Computed values

Calculations on AlIn3N4 (space group Cm) (-1.5% biaxial strain in the (010) plane) with r2SCAN meta-GGA yield an energy difference ΔE with respect to the unstrained lattice of 5.685 meV/atom and a mean in-plane normal stress in the tension-positive convention of -4.074 GPa.

Calculations on rhombohedral lanthanum gallate (space group R-3c) (biaxial ε_∥ = -0.75%, (0001) plane) with PET-OMAD-S (machine-learned potential) yield an energy difference ΔE with respect to the unstrained lattice of 1.589 meV/atom and a mean in-plane normal stress in the tension-positive convention of -2.851 GPa.

With PET-MAD-S 1.6 (machine-learned potential), we obtain for YAl2 (space group Fd-3m) (-1% biaxial strain in the (001) plane) an energy difference ΔE with respect to the unstrained lattice of 2.334 meV/atom and a mean in-plane normal stress in the tension-positive convention of -1.850 GPa.

Calculations on CsOs2O6 (space group Fd-3m) (-3% biaxial strain in the (001) plane) with PET-OMAD-S (machine-learned potential) yield an energy difference ΔE with respect to the unstrained lattice of 21.31 meV/atom and a mean in-plane normal stress in the tension-positive convention of -7.994 GPa.

With rev-vdW-DF2, we obtain for WMo3S2Te6 (space group Imm2) (-2.25% strain along the [100] axis, no transverse cell relaxation) an energy difference ΔE with respect to the unstrained lattice of 6.160 meV/atom and an applied uniaxial stress (σ > 0 for tension) of -3.705 GPa.

With PET-OMAD-S (machine-learned potential), we obtain for HfSiO4 (hafnium silicate) (space group P-6m2) (biaxial ε_∥ = -3%, (0001) plane) an energy difference ΔE with respect to the unstrained lattice of 16.79 meV/atom and a mean in-plane normal stress in the tension-positive convention of -3.860 GPa.

Calculations on LiBiTiSnO6 (space group R3) (+2.25% uniaxial strain along [11-20], other dimensions held) with DFT (PBEsol) yield an energy difference ΔE with respect to the unstrained lattice of 3.646 meV/atom and an applied uniaxial stress (σ > 0 for tension) of 4.126 GPa.

With PET-OMAD-S (machine-learned potential), we obtain for Li6SiMoO8 (space group Pm) (biaxial ε_∥ = +3%, (001) plane) an energy difference ΔE with respect to the unstrained lattice of 7.063 meV/atom and a mean in-plane normal stress in the tension-positive convention of 3.466 GPa.